In8P3As4Sb in R3m, no. 160, V_P⁰ center (site 1 of 3), 48-atom cell, from the pure elements by r²SCAN+rVV10 (remark: doubtful: it includes the strain energy of another functional's geometry) -> formation energy E_f 2.84 eV
Cs2NaAsBr6 in Fm-3m, no. 225, V_Cs⁰ center, 30-atom cell, from the pure elements by r2SCAN meta-GGA -> formation energy E_f 5.35 eV
Sc4In2AlN7 in Imm2, neutral Al-on-In antisite (site 1 of 2), 28-atom cell, from the pure elements by DFT (PBEsol) -> formation energy E_f -2.81 eV
CaCu2Bi2O4Se2 in I4/mmm, no. 139, V_Bi⁰ center, 33-atom cell, from the pure elements by rVV10 -> formation energy E_f 7.12 eV